Compound, System, Theory, Remark, Result
amorphous HfO₂ surface bearing 6.7 OH groups per nm², "reaction O-H* + Y(MeCp)3 → O-Y(MeCp)2* + MeCpH (Y(MeCp)3 = tris(methylcyclopentadienyl)yttrium) at a full inhibitor layer of butanethiol (bound by BuSH + OH* → C4H9S* + H2O; 3.3 per nm²), 1.19 nm² cell", HSE06-D3(BJ)//r2SCAN+rVV10, "not checked against measurements; a spectator ligand has slipped on or left its metal; a surface atom is drawn up, over an unknown barrier; an unconfirmed saddle; crowded by its periodic images; one patch of a glass that a learned potential made", barrier height measured from the adsorbed state 2.23 eV
bare TiN(100), "reaction MoCl5 → MoCl4* + Cl* at a full inhibitor layer of octylphosphonic acid (bound by OctPO3H2 → PC8H18O3* + ½ H2; 5.0 per nm²), less one molecule per cell,, 1.78 nm² cell", r2SCAN+rVV10, "not checked against measurements; an unconfirmed saddle; the adsorbed precursor is ionized, so this holds only at about one per cell", barrier height measured from the adsorbed state 0.31 eV
"Mo native oxide, modeled as a-MoO₃ with 4.1 OH/nm²", "reaction C2H5O* + H2O → EtOH + OH* at a full inhibitor layer of ethanol (bound by EtOH + OH* → C2H5O* + H2O; 3.4 per nm²), 1.46 nm² cell", ωB97M-V//r2SCAN+rVV10, r2SCAN+rVV10 missed its lab check on layers' densities and losses; one patch of a glass that a learned potential made, barrier height measured from the adsorbed state 0.83 eV; apparent barrier (transition state vs. separated reactants) 0.43 eV; net reaction energy with reactants and products at infinite separation 0.20 eV
(110) face of silicon in which every outermost atom carries one hydrogen atom, "reaction MoCl5 → MoCl4* + Cl* (opening one of the surface's Si-Si bonds), 1.25 nm² cell", rev-vdW-DF2//r2SCAN+rVV10, r2SCAN+rVV10 missed its lab check on barriers; a higher saddle may lie on the way; a spin crossing wasn't calculated; other bonds change too, barrier height measured from the adsorbed state 1.32 eV; apparent barrier (transition state vs. separated reactants) 0.84 eV; highest barrier measured from an on-path minimum 1.42 eV
"methylated amorphous SiO2 (a model of SiOCH), with 2.8 Si-CH3 and 1.4 OH per nm², carrying the product of O-H* + Ru(EtCp)(NC4H4) → O-Ru(EtCp)* + pyrrole", "reaction Ru(EtCp)* + H2 → RuH(EtCp)* + H* (with that H on an atom that held the fragment), 1.45 nm² cell", HSE06-D3(BJ)//r2SCAN+rVV10, not checked against measurements; one patch of a glass that a learned potential made; the reference surface relaxed to a lower form; the slab may have a lower form, "barrier height measured from the adsorbed state 1.01 eV; apparent barrier (transition state vs. separated reactants) 0.42 eV; reaction energy with the products still adsorbed, referenced to the separated reactants 0.30 eV"
bare W(110) surface, "reaction Mo(C6H6)2 → C12H11Mo* + H* (by C-H scission) at a full inhibitor layer of butanethiol (bound by BuSH → C4H9S* + ½ H2; 6.1 per nm²), 1.48 nm² cell", r2SCAN+rVV10, "not checked against measurements; from a constrained structure, not a true saddle; the inhibitors move aside, over an unknown barrier", barrier height measured from the adsorbed state 6.62 eV
bare amorphous Al₂O₃ surface, "reaction Mo(PhEt)2 → Mo(PhEt)* + PhEt (Mo(PhEt)2 = bis(ethylbenzene)molybdenum), 1.11 nm² cell", HSE06-D3(BJ)//r2SCAN+rVV10, "r2SCAN+rVV10 missed its lab check on barriers; a lower path may exist; crowded by its periodic images; from a constrained structure, not a true saddle; includes a rearrangement of the surface; one patch of a glass that a learned potential made", barrier height measured from the adsorbed state 1.23 eV
"Si₀.₅Ge₀.₅(100) whose mixed Si-Ge dimers bear OH on Si and H on Ge, on alternating sides of the row", "reaction O-H* + HfCl4 → O-HfCl3* + HCl, 1.22 nm² cell", r2SCAN+rVV10, this method missed its lab check on barriers; one random arrangement of the alloy, barrier height measured from the adsorbed state 0.74 eV; apparent barrier (transition state vs. separated reactants) -0.47 eV
clean (001) surface of C54-type TiSi₂, "reaction C6H6N* + H2 → aniline + H* at a full inhibitor layer of aniline (bound by aniline → C6H6N* + H*; 4.5 per nm²), 1.57 nm² cell", r2SCAN+rVV10, this method missed its lab check on layers' densities and losses; the slab has a lower form, barrier height measured from the adsorbed state 1.04 eV; apparent barrier (transition state vs. separated reactants) 0.84 eV
"clean c-TaN(100), distorted", "reaction RuCpEt(CO)2 → C9H9O2Ru* + H* (by C-H scission, with the H going to the surface's N; RuCpEt(CO)2 = dicarbonyl(cyclopentadienyl)(ethyl)ruthenium), 1.54 nm² cell", r2SCAN+rVV10, this method missed its lab check on barriers; a structure isn't fully relaxed; the ideal slab's distortion is peculiar to this cell, barrier height measured from the adsorbed state 1.50 eV; apparent barrier (transition state vs. separated reactants) -1.48 eV
"amorphous WO3 with 4.1 OH per nm² (a model of tungsten's native oxide), carrying the product of O-H* + Ru(dmbd)(CO)3 → O-Ru(CO)3(dmbd·H)*", "reaction Ru(CO)3(dmbd·H)* + H2 → RuH(CO)3(dmbd·H)* + H* (with that H on an atom that held the fragment), 1.46 nm² cell", r2SCAN+rVV10, not checked against measurements; an unconfirmed saddle; one patch of a glass that a learned potential made, barrier height measured from the adsorbed state 1.18 eV; apparent barrier (transition state vs. separated reactants) 1.08 eV
bare Ir(111) surface, "reaction C4H9S* → C4H9* + S* at a full inhibitor layer of butanethiol (bound by BuSH → C4H9S* + ½ H2; 5.7 per nm²), 1.59 nm² cell", r2SCAN+rVV10, this method missed its lab check on layers' densities and losses, energy barrier 0.66 eV
bare Pt(111) surface, "reaction C2H3O2* → CH3* + CO2 at a full inhibitor layer of acetic acid (bound by AcOH → C2H3O2* + ½ H2; 7.2 per nm²), 1.67 nm² cell", RPBE//r2SCAN+rVV10, r2SCAN+rVV10 missed its lab check on layers' densities and losses; a higher saddle may lie on the way, energy barrier 2.72 eV
bare Cu(111), "reaction C3H7O* + H2 → iPrOH + H* at a full inhibitor layer of isopropanol (bound by iPrOH → C3H7O* + ½ H2; 3.4 per nm²), 1.48 nm² cell", optB88-vdW//r2SCAN+rVV10, r2SCAN+rVV10 missed its lab check on layers' densities and losses, "barrier height measured from the adsorbed state 0.63 eV; apparent barrier (transition state vs. separated reactants) 0.54 eV; reaction energy with the products still adsorbed, referenced to the separated reactants -0.23 eV; net reaction energy with reactants and products at infinite separation 0.39 eV; ΔE_des (gaseous product) 0.62 eV"
"non-crystalline RuO₂ skin on Ru(0001) carrying 3.8 OH groups per nm² (native oxide of ruthenium, modelled)", "reaction C2H3O2* → CH3* + CO2 at a full inhibitor layer of acetic acid (bound by AcOH + OH* → C2H3O2* + H2O; 3.8 per nm²), 1.57 nm² cell", rev-vdW-DF2//r2SCAN+rVV10, r2SCAN+rVV10 missed its lab check on layers' densities and losses; a higher saddle may lie on the way; a structure isn't fully relaxed; its electronic state is in doubt; one patch of a glass that a learned potential made, energy barrier 1.94 eV
bare Ru(0001) surface, "reaction C2H5S2* → C2H4 + HS* + S* at a full inhibitor layer of 1,2-ethanedithiol (bound by ethanedithiol → C2H5S2* + ½ H2; 3.2 per nm²), 1.57 nm² cell", RPBE//r2SCAN+rVV10, r2SCAN+rVV10 missed its lab check on layers' densities and losses, energy barrier 0.04 eV
w-CoO(0001) with a bridging OH density of 5.7 × 10¹⁴ cm⁻² (Co native oxide model), "reaction O-H* + Mo(NtBu)2(NMe2)2 → O-Mo(NtBu)2(NMe2)* + HNMe2 (Mo(NtBu)2(NMe2)2 = bis(tert-butylimido)bis(dimethylamido)molybdenum), 1.40 nm² cell", rev-vdW-DF2//r2SCAN+rVV10, r2SCAN+rVV10 missed its lab check on barriers; this method nearly closes the oxide's gap, barrier height measured from the adsorbed state 0.22 eV; apparent barrier (transition state vs. separated reactants) -1.20 eV
"amorphous Si3N4 with 4.3 NH2 and 4.3 NH per nm², carrying the product of N-H* + WF6 → N-WF5* + HF", "reaction WF5* + H2 → WHF4* + HF, 1.16 nm² cell", rev-vdW-DF2//r2SCAN+rVV10, not checked against measurements; its edge-sharing tetrahedra may be unusually reactive; one patch of a glass that a learned potential made; the precursor's own reaction is doubtful; the slab has a lower form, "barrier height measured from the adsorbed state 1.23 eV; apparent barrier (transition state vs. separated reactants) 1.15 eV; reaction energy with the products still adsorbed, referenced to the separated reactants 0.86 eV; net reaction energy with reactants and products at infinite separation and the surface annealed 1.16 eV; ΔE_des (gaseous product) 0.63 eV"
Ge(100) (2×1) reconstructed surface with every dimer atom capped by one H, "reaction Ge-H* + Ru(tmm)(CO)3 → Ge-Ru(CO)3(tmm·H)* (Ru(tmm)(CO)3 = tricarbonyl(trimethylenemethane)ruthenium), 1.28 nm² cell", r2SCAN+rVV10, this method missed its lab check on barriers, barrier height measured from the adsorbed state 1.50 eV; apparent barrier (transition state vs. separated reactants) 1.06 eV
"amorphous Ta2O5 with 4.7 OH per nm², carrying the product of O-H* + Ru(acac)3 → O-Ru(acac)2* + Hacac", "reaction Ru(acac)2* + H2 → RuH(acac)* + Hacac, 1.27 nm² cell", optB88-vdW//r2SCAN+rVV10, not checked against measurements; a higher saddle may lie on the way; an unconfirmed saddle; one patch of a glass that a learned potential made; the slab has a lower form, barrier height measured from the adsorbed state 1.47 eV
H-terminated 4H-SiC(0001) (one H per surface Si atom), "reaction Ru(PhEt)(Et-chd) → Ru(PhEt)* + Et-chd (Ru(PhEt)(Et-chd) = (1-ethyl-1,4-cyclohexadiene)(ethylbenzene)ruthenium), 0.98 nm² cell", rev-vdW-DF2//r2SCAN+rVV10, r2SCAN+rVV10 missed its lab check on barriers; a lower path may exist; a structure isn't fully relaxed; crowded by its periodic images; on the hexagonally stacked one of this polytype's two terraces; the saddle may be that of another motion, barrier height measured from the adsorbed state 1.80 eV; apparent barrier (transition state vs. separated reactants) 1.09 eV
bare Co(0001) surface, "reaction CoCp(CO)2 → Co(C5H5)(CO)* + CO* (CoCp(CO)2 = dicarbonyl(cyclopentadienyl)cobalt), 0.84 nm² cell", r2SCAN+rVV10, this method missed its lab check on barriers, barrier height measured from the adsorbed state 0.20 eV; apparent barrier (transition state vs. separated reactants) -2.52 eV
hydroxylated monoclinic ZrO₂(-111) facet bearing 4.5 bridging OH groups per square nanometer, "reaction O-H* + Ru(EtCp)(dmpd) → O-Ru(EtCp)* + Hdmpd (Ru(EtCp)(dmpd) = (2,4-dimethylpentadienyl)(ethylcyclopentadienyl)ruthenium), 1.33 nm² cell", r2SCAN+rVV10, this method missed its lab check on barriers, barrier height measured from the adsorbed state 1.48 eV; apparent barrier (transition state vs. separated reactants) 0.43 eV